Simulation summary

MoPd5 in Cmmm, no. 65 by DFT-PBEsol -> D(E) averaged from about 0.2 eV below to about 0.2 eV above EF 0.876 states/eV per atom, Hill shear modulus 90.82 GPa, aggregate Young's modulus Y (VRH) 239.7 GPa, Poisson's ratio νH in the Hill approximation 0.319, isotropic aggregate VP 5.357 km/s, isotropic aggregate VS 2.760 km/s
Zn2Ga2Al3 in C2/m, no. 12, (100) surface, 5.7 Å thick layer by hybrid DFT (HSE06) (remark: doubtful) -> D(E) averaged from about 0.2 eV below to about 0.2 eV above EF 0.408 states/eV per atom
V2CoNi2Si4 in I4mm, (100) surface, 7.5 Å film by DFT (r2SCAN) -> D(E) averaged from about 0.2 eV below to about 0.2 eV above EF 0.418 states/eV per atom, spin polarization near EF 19.92 %, largest single-site spin moment (m_max) 2.260 Bohr magnetons
Ta2WCu in P4/mmm, no. 123, (110) surface, 4.6 Å thick layer by r²SCAN+SOC -> D(E) averaged from about 0.2 eV below to about 0.2 eV above EF 0.870 states/eV per atom
Nb3Si2 in P4/mbm, no. 127, (100) surface, 16.8 Å thick layer by hybrid DFT (HSE06) -> D(E) averaged from about 0.2 eV below to about 0.2 eV above EF 0.454 states/eV per atom
Ru2CuAl3 in P4/nmm, no. 129, (100) surface, 10.6 Å thick layer by r²SCAN+SOC (remark: doubtful) -> D(E) averaged from about 0.2 eV below to about 0.2 eV above EF 0.389 states/eV per atom
Pt8Ge in I4/mmm, no. 139, (100) surface, 8.3 Å thick layer by r²SCAN+SOC -> D(E) averaged from about 0.2 eV below to about 0.2 eV above EF 1.197 states/eV per atom
Pt5NiGeSi2 in Amm2, no. 38, (010) surface, 11.5 Å thick layer by DFT (r2SCAN) -> D(E) averaged from about 0.2 eV below to about 0.2 eV above EF 0.245 states/eV per atom
MoNi2, (001) film, about 8 Å thick ({0001} on the underlying hexagonal axes), with Cu for the outermost Ni by DFT (r2SCAN) -> D(E) averaged from about 0.2 eV below to about 0.2 eV above EF 0.513 states/eV per atom
ScMnGe in P4/nmm, no. 129, (001) surface, 6.7 Å thick layer by DFT-PBEsol -> D(E) averaged from about 0.2 eV below to about 0.2 eV above EF 0.322 states/eV per atom, spin polarization near EF -85.52 %, largest single-site spin moment (m_max) 2.001 Bohr magnetons
EuPtGe3 in I4mm, (100) surface, 8.9 Å film by optPBE-vdW (remark: doubtful) -> D(E) averaged from about 0.2 eV below to about 0.2 eV above EF 1.091 states/eV per atom
Ta3Nb4Rh in P4/mmm, no. 123, (110) surface, 6.9 Å thick layer by DFT-PBEsol -> D(E) averaged from about 0.2 eV below to about 0.2 eV above EF 1.297 states/eV per atom